Computed values

compound  space group  system  method  remark  result
orthorhombic CuSbS  Pmn2_1  -  r²SCAN  -  crystal density 6.124 g/cm3; average distance from each atom to its closest neighbor 2.433 Å; lattice parameter along the a axis 3.666 Å; b 5.201 Å; c-axis length 6.183 Å; mean distance d_avg of the 4 nearest atoms from the S site 2.432 Å
orthorhombic Ba3SiCl2  Immm  -  PET-MAD-S 1.6 (machine-learned potential)  -  bulk modulus B 23 GPa
MgBe3Se4  P-43m  -1.5% biaxial strain in the (001) plane  HSE  -  computed Eg 3.51 eV
trigonal Ir2CoPdSi2  P3m1  -  HSEsol  -  computed Eg 0.00 eV
tetragonal BaBiSe2F  P4/nmm  -  GGA-PBEsol  without LO-TO splitting  highest Γ-point phonon frequency 292 cm⁻¹
Hf3Fe  Cmcm  -  GGA-PBEsol  -  cell volume per atom 18.5 Å³/atom
tetragonal ZrWCoSi2  I-4m2  -1.5% biaxial strain in the (001) plane  GGA-PBEsol  -  DOS near EF (about ±0.2 eV) 0.808 states/eV per atom; near-EF spin polarization -30.68 %; maximum local spin moment 0.932 μ_B; strain energy 5.579 meV atom⁻¹; average in-plane stress (tensile positive) -4.165 GPa
rhombohedral V3W2  R-3m  -  r²SCAN  -  DOS near EF (about ±0.2 eV) 1.053 states/eV per atom
tetragonal Sr2RhFeSn2  P-4m2  -  SevenNet-0 (machine-learned potential)  not the ground state  frequency of the lowest Γ-point optical mode (negative values denote imaginary frequencies) -42.44 cm⁻¹
Sr3In2O5Se  P4/mmm  -  GGA-PBEsol  -  stiffness matrix element C33 93.74 GPa; stiffness matrix element C44 16.11 GPa; ν_VRH 0.359; polycrystalline longitudinal sound velocity 4.582 km/s; speed of sound (shear waves, polycrystal) 2.150 km/s; ΘD (elastic) 278.8 K
monoclinic TaCoTe2  P2_1/c  -  r2SCAN+D3(BJ)  -  DOS near EF (about ±0.4 eV) 0.649 states/eV per atom
Sn3NO4F3  R3  -  DSH  -  computed smallest valence-to-conduction band gap at the same k-point 4.332 eV